Computed values

We ran r²SCAN on Hf3Ge2 (space group P4/mbm) (at 300 K) (remark: metallic, and in good metals electrons carry most of the heat; the lattice part leaves out scattering by electrons, so may be too high) and found that its electronic thermal conductivity by Wiedemann Franz at 300 K is 16 W/(m K), its lattice thermal conductivity (a) is 12 W/(m K), its lattice thermal conductivity (b) is 12 W/(m K) and its lattice thermal conductivity (c) is 12 W/(m K).
When luberoite (Pt5Se4) (evaluated at temperature T = 300 K) is calculated with r²SCAN (remark: metallic, and in good metals electrons carry most of the heat; the lattice part leaves out scattering by electrons, so may be too high), the electronic thermal conductivity by Wiedemann Franz at 300 K (PBEsol) is 33 W/(m K), the lattice thermal conductivity is 8.9 W/(m K), the isotopically pure lattice thermal conductivity is 9.0 W/(m K), the lattice thermal conductivity in 100 nm grains is 5.1 W/(m K), the lattice thermal diffusivity is 4.3 mm²/s, the isochoric heat capacity is 2.09 MJ/(m³ K) and the heat capacity weighted anharmonic linewidth percent of frequency is 0.46.
When Mo2C (space group Pbcn) (at 300 K) is calculated with r²SCAN (remark: metallic, and in good metals electrons carry most of the heat; the lattice part leaves out scattering by electrons, so may be too high), the electronic thermal conductivity by Wiedemann Franz at 300 K is 22 W/(m K), the lattice thermal conductivity is 21 W/(m K), the isotopically pure lattice thermal conductivity is 31 W/(m K), the lattice thermal conductivity in 100 nm grains is 12 W/(m K), the lattice thermal diffusivity is 8.1 mm²/s, the isochoric heat capacity is 2.62 MJ/(m³ K) and the heat capacity weighted anharmonic linewidth percent of frequency is 0.14. In the lab, Mo2C (hexagonal, P63/mmc) shows a thermal conductivity of 31.8 W/(m K).
When hexagonal WCo7 (space group P-6m2) (evaluated at temperature T = 300 K) is calculated with r²SCAN (remark: metallic, and in good metals electrons carry most of the heat; the lattice part leaves out scattering by electrons, so may be too high), the electronic thermal conductivity by Wiedemann Franz at 300 K (PBEsol) is 27 W/(m K), the lattice thermal conductivity is 8.5 W/(m K), the isotopically pure lattice thermal conductivity is 8.5 W/(m K), the lattice thermal conductivity in 100 nm grains is 6.4 W/(m K), the lattice thermal diffusivity is 2.5 mm²/s, the isochoric heat capacity is 3.45 MJ/(m³ K) and the heat capacity weighted anharmonic linewidth percent of frequency is 0.90.
We ran r²SCAN on cubic Co3NiSi8 (space group Pm-3m) (evaluated at temperature T = 300 K) (remark: metallic, and in good metals electrons carry most of the heat; the lattice part leaves out scattering by electrons, so may be too high) and found that its electronic thermal conductivity by Wiedemann Franz at 300 K is 86 W/(m K), its lattice thermal conductivity is 30 W/(m K), its isotopically pure lattice thermal conductivity is 31 W/(m K), its lattice thermal conductivity in 100 nm grains is 19 W/(m K), its lattice thermal diffusivity is 11 mm²/s, its isochoric heat capacity is 2.76 MJ/(m³ K) and its heat capacity weighted anharmonic linewidth percent of frequency is 0.51.
When NiAs-type titanium monosulphide (evaluated at temperature T = 300 K) is calculated with r²SCAN (remark: metallic, and in good metals electrons carry most of the heat; the lattice part leaves out scattering by electrons, so may be too high), the electronic thermal conductivity by Wiedemann Franz at 300 K is 14 W/(m K), the lattice thermal conductivity (a) is 21 W/(m K), the lattice thermal conductivity (b) is 21 W/(m K) and the lattice thermal conductivity (c) is 33 W/(m K). In experiments on TiS (α), the thermal conductivity is 4.81 W/(m K).
We ran r²SCAN on tetragonal pentaniobium trisilicide (space group I4/mcm) (evaluated at temperature T = 300 K) (remark: metallic, and in good metals electrons carry most of the heat; the lattice part leaves out scattering by electrons, so may be too high) and found that its electronic thermal conductivity by Wiedemann Franz at 300 K is 29 W/(m K), its lattice thermal conductivity (a) is 13 W/(m K), its lattice thermal conductivity (b) is 13 W/(m K) and its lattice thermal conductivity (c) is 12 W/(m K).
We ran r²SCAN on Ti3AlC2 (space group P63/mmc) (at 300 K) (remark: metallic, and in good metals electrons carry most of the heat; the lattice part leaves out scattering by electrons, so may be too high) and found that its electronic thermal conductivity by Wiedemann Franz at 300 K is 43 W/(m K), its lattice thermal conductivity is 34 W/(m K), its isotopically pure lattice thermal conductivity is 38 W/(m K), its lattice thermal conductivity in 100 nm grains is 21 W/(m K), its lattice thermal diffusivity is 14 mm²/s, its isochoric heat capacity is 2.43 MJ/(m³ K) and its heat capacity weighted anharmonic linewidth percent of frequency is 0.41. As measured, it has a thermal conductivity of 40 W/(m K) (hexagonal MAX phase, ceramic, 298 K).
When monoclinic GeAsTe3 (space group P2_1/m) (evaluated at temperature T = 300 K) is calculated with r²SCAN+rVV10 (remark: metallic, and in good metals electrons carry most of the heat; the lattice part leaves out scattering by electrons, so may be too high), the electronic thermal conductivity by Wiedemann Franz at 300 K (r2SCAN) is 5.2 W/(m K), the lattice thermal conductivity is 0.77 W/(m K), the isotopically pure lattice thermal conductivity is 0.78 W/(m K), the lattice thermal conductivity in 100 nm grains is 0.68 W/(m K), the lattice thermal diffusivity is 0.55 mm²/s, the isochoric heat capacity is 1.41 MJ/(m³ K) and the heat capacity weighted anharmonic linewidth percent of frequency is 6.4.
When WRh3 (space group P63/mmc) (at 300 K) is calculated with r²SCAN (remark: metallic, and in good metals electrons carry most of the heat; the lattice part leaves out scattering by electrons, so may be too high), the electronic thermal conductivity by Wiedemann Franz at 300 K is 34 W/(m K), the lattice thermal conductivity (a) is 12 W/(m K), the lattice thermal conductivity (b) is 12 W/(m K) and the lattice thermal conductivity (c) is 20 W/(m K).
When Co2FeGa (space group Fm-3m) (at 300 K) is calculated with r²SCAN (remark: metallic, and in good metals electrons carry most of the heat; the lattice part leaves out scattering by electrons, so may be too high), the electronic thermal conductivity by Wiedemann Franz at 300 K (PBEsol) is 120 W/(m K), the lattice thermal conductivity is 33 W/(m K), the isotopically pure lattice thermal conductivity is 33 W/(m K), the lattice thermal conductivity in 100 nm grains is 23 W/(m K), the lattice thermal diffusivity is 9.8 mm²/s, the isochoric heat capacity is 3.31 MJ/(m³ K) and the heat capacity weighted anharmonic linewidth percent of frequency is 0.41.
We ran r²SCAN on TiSi2-type titanium digermanide (evaluated at temperature T = 300 K) (remark: metallic, and in good metals electrons carry most of the heat; the lattice part leaves out scattering by electrons, so may be too high) and found that its electronic thermal conductivity by Wiedemann Franz at 300 K is 52 W/(m K), its lattice thermal conductivity is 9.5 W/(m K), its isotopically pure lattice thermal conductivity is 10 W/(m K), its lattice thermal conductivity in 100 nm grains is 6.0 W/(m K), its lattice thermal diffusivity is 3.9 mm²/s, its isochoric heat capacity is 2.44 MJ/(m³ K) and its heat capacity weighted anharmonic linewidth percent of frequency is 1.0.
We ran r²SCAN on Ti2Rh (space group I4/mmm) (at 300 K) (remark: metallic, and in good metals electrons carry most of the heat; the lattice part leaves out scattering by electrons, so may be too high) and found that its electronic thermal conductivity by Wiedemann Franz at 300 K is 75 W/(m K), its lattice thermal conductivity (a) is 33 W/(m K), its lattice thermal conductivity (b) is 33 W/(m K) and its lattice thermal conductivity (c) is 18 W/(m K).
When L12 scandium trialuminide (evaluated at temperature T = 300 K) is calculated with r²SCAN (remark: metallic, and in good metals electrons carry most of the heat; the lattice part leaves out scattering by electrons, so may be too high), the electronic thermal conductivity by Wiedemann Franz at 300 K is 120 W/(m K), the lattice thermal conductivity is 34 W/(m K), the isotopically pure lattice thermal conductivity is 34 W/(m K), the lattice thermal conductivity in 100 nm grains is 23 W/(m K), the lattice thermal diffusivity is 16 mm²/s, the isochoric heat capacity is 2.15 MJ/(m³ K) and the heat capacity weighted anharmonic linewidth percent of frequency is 0.36.
We ran r²SCAN on hexagonal Nb5N6 (space group P6_3/mcm) (evaluated at temperature T = 300 K) (remark: metallic, and in good metals electrons carry most of the heat; the lattice part leaves out scattering by electrons, so may be too high) and found that its electronic thermal conductivity by Wiedemann Franz at 300 K is 4.7 W/(m K), its lattice thermal conductivity is 13 W/(m K), its isotopically pure lattice thermal conductivity is 13 W/(m K), its lattice thermal conductivity in 100 nm grains is 8.6 W/(m K), its lattice thermal diffusivity is 4.8 mm²/s, its isochoric heat capacity is 2.73 MJ/(m³ K) and its heat capacity weighted anharmonic linewidth percent of frequency is 0.65.
We ran r²SCAN on B2 RhAl (space group Pm-3m) (at 300 K) (remark: metallic, and in good metals electrons carry most of the heat; the lattice part leaves out scattering by electrons, so may be too high) and found that its electronic thermal conductivity by Wiedemann Franz at 300 K is 170 W/(m K), its lattice thermal conductivity is 23 W/(m K), its isotopically pure lattice thermal conductivity is 23 W/(m K), its lattice thermal conductivity in 100 nm grains is 15 W/(m K), its lattice thermal diffusivity is 8.3 mm²/s, its isochoric heat capacity is 2.79 MJ/(m³ K) and its heat capacity weighted anharmonic linewidth percent of frequency is 0.73.
When Ta2Te3 (space group C2/m) (at 300 K) is calculated with r²SCAN+rVV10 (remark: metallic, and in good metals electrons carry most of the heat; the lattice part leaves out scattering by electrons, so may be too high), the electronic thermal conductivity by Wiedemann Franz at 300 K (r2SCAN) is 3.4 W/(m K), the lattice thermal conductivity (a) is 0.90 W/(m K), the lattice thermal conductivity (b) is 8.1 W/(m K) and the lattice thermal conductivity (c) is 4.0 W/(m K).
We ran r²SCAN on hexagonal pentatitanium trisilicide (space group P6_3/mcm) (evaluated at temperature T = 300 K) (remark: metallic, and in good metals electrons carry most of the heat; the lattice part leaves out scattering by electrons, so may be too high) and found that its electronic thermal conductivity by Wiedemann Franz at 300 K is 16 W/(m K), its lattice thermal conductivity (a) is 14 W/(m K), its lattice thermal conductivity (b) is 14 W/(m K) and its lattice thermal conductivity (c) is 19 W/(m K). In the lab, it shows a thermal conductivity of 15.2 W/(m K) (298 K).
When orthorhombic Fe2AlB2 (space group Cmmm) (evaluated at temperature T = 300 K) is calculated with r²SCAN (remark: metallic, and in good metals electrons carry most of the heat; the lattice part leaves out scattering by electrons, so may be too high), the electronic thermal conductivity by Wiedemann Franz at 300 K (PBEsol) is 23 W/(m K), the lattice thermal conductivity (a) is 55 W/(m K), the lattice thermal conductivity (b) is 29 W/(m K) and the lattice thermal conductivity (c) is 50 W/(m K).
We ran r²SCAN on hexagonal aluminium diboride (space group P6/mmm) (evaluated at temperature T = 300 K) (remark: metallic, and in good metals electrons carry most of the heat; the lattice part leaves out scattering by electrons, so may be too high) and found that its electronic thermal conductivity by Wiedemann Franz at 300 K is 180 W/(m K), its lattice thermal conductivity is 33 W/(m K), its isotopically pure lattice thermal conductivity is 36 W/(m K), its lattice thermal conductivity in 100 nm grains is 24 W/(m K), its lattice thermal diffusivity is 11 mm²/s, its isochoric heat capacity is 3.10 MJ/(m³ K) and its heat capacity weighted anharmonic linewidth percent of frequency is 1.4.
We ran r²SCAN on tetragonal Ir5Sn7 (space group I4mm) (evaluated at temperature T = 300 K) (remark: metallic, and in good metals electrons carry most of the heat; the lattice part leaves out scattering by electrons, so may be too high) and found that its electronic thermal conductivity by Wiedemann Franz at 300 K is 12 W/(m K), its lattice thermal conductivity (a) is 2.5 W/(m K), its lattice thermal conductivity (b) is 2.5 W/(m K) and its lattice thermal conductivity (c) is 2.5 W/(m K).
We ran r²SCAN on hexagonal Rh2Al5 (space group P6_3/mmc) (evaluated at temperature T = 300 K) (remark: metallic, and in good metals electrons carry most of the heat; the lattice part leaves out scattering by electrons, so may be too high) and found that its electronic thermal conductivity by Wiedemann Franz at 300 K is 32 W/(m K), its lattice thermal conductivity (a) is 4.8 W/(m K), its lattice thermal conductivity (b) is 4.8 W/(m K) and its lattice thermal conductivity (c) is 6.2 W/(m K).
When orthorhombic dinickel silicide (space group Pnma) (evaluated at temperature T = 300 K) is calculated with r²SCAN (remark: metallic, and in good metals electrons carry most of the heat; the lattice part leaves out scattering by electrons, so may be too high), the electronic thermal conductivity by Wiedemann Franz at 300 K is 40 W/(m K), the lattice thermal conductivity (a) is 3.8 W/(m K), the lattice thermal conductivity (b) is 5.7 W/(m K) and the lattice thermal conductivity (c) is 4.4 W/(m K). When Ni2Si (Pnma) is measured, the thermal conductivity is 25 W/(m K) (298 K).
We ran r²SCAN on orthorhombic dinickel germanide (space group Pnma) (evaluated at temperature T = 300 K) (remark: metallic, and in good metals electrons carry most of the heat; the lattice part leaves out scattering by electrons, so may be too high) and found that its electronic thermal conductivity by Wiedemann Franz at 300 K is 33 W/(m K), its lattice thermal conductivity (a) is 2.1 W/(m K), its lattice thermal conductivity (b) is 2.8 W/(m K) and its lattice thermal conductivity (c) is 2.6 W/(m K).